rev-vdW-DF2 run on trigonal GeBi2Sb2Te7 in P3m1, No. 156, +1.5% biaxial strain in the (0001) plane, other dimensions held (remark: doubtful: the gap is so narrow that the bands may be inverted) finished: hole mass (harmonic mean over directions) = 0.084 m_e
PBE+D3(BJ) run on monoclinic ZrPtS4 in P2/m, No. 10, -3% uniaxial strain along [010] (remark: doubtful) finished: hole mass (harmonic mean over directions) = 0.573 m_e
GGA-PBEsol run on monoclinic Cd6Se5Te in Cm, No. 8, -0.8% biaxial strain in the (100) plane finished: hole mass (harmonic mean over directions) = 0.203 m_e
DFT-LDA run on Al2AsSb in P-4m2, -3% uniaxial strain along [100], other dimensions held finished: hole mass (harmonic mean over directions) = 0.207 m_e, energy relative to the unstrained cell = 9.055 meV/atom, uniaxial stress, positive in tension = -3.897 GPa
revTPSS run on tetragonal ScH2F in P4/mmm, No. 123 finished: hole mass (harmonic mean over directions) = 0.718 m_e
DFT-LDA run on monoclinic Ga4Al2SbPAs4 in C2, No. 5 finished: hole mass (harmonic mean over directions) = 0.109 m_e
GGA-PBE run on monoclinic ScIn2BN4 in Pm, No. 6 finished: hole mass (harmonic mean over directions) = 0.826 m_e
GGA-PBE run on hexagonal GaN, -0.5% uniaxial strain along [11-20] finished: hole mass (harmonic mean over directions) = 0.383 m_e, energy relative to the unstrained cell = 0.271 meV/atom, uniaxial stress, positive in tension = -1.391 GPa; vs experiment: unstrained GaN (P63mc): hole mass 0.6 m_e (density-of-states)
GLLB-SC run on GaAlN2 in P3m1, +2% uniaxial strain along [1-100], other dimensions held finished: hole mass (harmonic mean over directions) = 0.690 m_e
GFN1-xTB (tight binding) run on W4S3Se5 in Pm finished: hole mass (harmonic mean over directions) = 0.724 m_e
GGA-PBE run on CuScW2O8 in P2 (remark: doubtful) finished: hole mass (harmonic mean over directions) = 2.523 m_e
GGA-PBEsol run on orthorhombic TiSnO4 in Pnc2, No. 30, -1.6% uniaxial strain along [010] finished: hole mass (harmonic mean over directions) = 1.635 m_e, energy relative to the unstrained cell = 1.346 meV/atom, uniaxial stress, positive in tension = -2.320 GPa
r²SCAN run on tetragonal LuBi2O4Cl in P4/mmm, No. 123 finished: hole mass (harmonic mean over directions) = 0.903 m_e, shear modulus (Hill average) = 44.28 GPa, Young's modulus (Hill average) = 112.5 GPa, elastic constant C11 = 190.6 GPa, elastic constant C12 = 105.2 GPa
SCAN run on rhombohedral GeSi4 in R3m, No. 160, +3% uniaxial strain along [0001] finished: hole mass (harmonic mean over directions) = 0.200 m_e
r²SCAN run on Ba2AlTaO6 in P4/mmm (remark: doubtful) finished: hole mass (harmonic mean over directions) = 1.449 m_e
GFN1-xTB (tight binding) run on SnSi6C7 in R3m, -2.25% uniaxial strain along [0001] finished: hole mass (harmonic mean over directions) = 1.092 m_e
PBE+D3(BJ) run on trigonal W2Mo2S7Te in P3m1, No. 156 finished: hole mass (harmonic mean over directions) = 0.978 m_e, shear modulus (Hill average) = 46.78 GPa, Young's modulus (Hill average) = 112.4 GPa, elastic constant C11 = 230.5 GPa, elastic constant C12 = 49.94 GPa
r²SCAN run on trigonal La2Y2Sc2O9 in P3m1, No. 156, on the lattice of La2Y2Lu2O9 (remark: doubtful) finished: hole mass (harmonic mean over directions) = 5.370 m_e
GFN1-xTB (tight binding) run on Ge3Si11 in R3m, +0.5% uniaxial strain along [0001] finished: hole mass (harmonic mean over directions) = 0.235 m_e, energy relative to the unstrained cell = 0.233 meV/atom, uniaxial stress, positive in tension = 0.666 GPa
DFT-LDA run on monoclinic SnPtS4 in C2/m, No. 12, -1.5% biaxial strain in the (001) plane (remark: doubtful) finished: hole mass (harmonic mean over directions) = 0.540 m_e
GGA-PBE run on cubic PbCaTiZrO6 in F-43m, No. 216 (remark: doubtful) finished: hole mass (harmonic mean over directions) = 1.502 m_e
r²SCAN run on tetragonal ZrSiO4 in I-4m2, No. 119 (remark: doubtful) finished: hole mass (harmonic mean over directions) = 4.828 m_e
r²SCAN run on rhombohedral Na2Li2OS in R3m, No. 160 (remark: doubtful) finished: hole mass (harmonic mean over directions) = 0.996 m_e
r2SCAN+D3(BJ)-ATM run on wurtzite GaP in P63mc, No. 186, +1.5% biaxial strain in the (0001) plane finished: hole mass (harmonic mean over directions) = 0.290 m_e, energy relative to the unstrained cell = 5.940 meV/atom, mean in-plane stress, positive in tension = 3.083 GPa; vs experiment: unstrained GaP (F-43m): hole mass 0.6 m_e (single value)
r²SCAN run on Hf2SnO6 in I4/mmm, at 4 GPa finished: hole mass (harmonic mean over directions) = 0.867 m_e
DFT-LDA run on matlockite-type BiOI finished: hole mass (harmonic mean over directions) = 0.580 m_e
r²SCAN run on CdInS2Cl in P2/m finished: hole mass (harmonic mean over directions) = 0.939 m_e
mBJ run on orthorhombic CdBeSSe in Pmm2, No. 25 finished: hole mass (harmonic mean over directions) = 0.535 m_e
r2SCAN+rVV10 run on orthorhombic Hf3ZrO8 in Amm2, No. 38, +1.6% uniaxial strain along [100], other dimensions held (remark: doubtful) finished: hole mass (harmonic mean over directions) = 1.671 m_e
GGA-PBE run on Pb3In2O5F2 in I4/mmm finished: hole mass (harmonic mean over directions) = 0.797 m_e
rev-vdW-DF2 run on rhombohedral PI3 in R-3, No. 148, at 4 GPa finished: hole mass (harmonic mean over directions) = 0.536 m_e
GGA-PBEsol run on orthorhombic YScInN3 in Imm2, No. 44 (remark: doubtful) finished: hole mass (harmonic mean over directions) = 0.618 m_e